Computed values

crystal	case	theory	remark	thermodynamic energy threshold E$_{thr}$ at 0 K [eV]
gas-phase dissociative electron attachment e⁻ + CuCl(NCMe) → Cu(NCMe)⁻ (as loosely held pieces) + Cl	NCMe: acetonitrile	ωB97M-V//ωB97X-D3(BJ)	not checked against measurements	3.93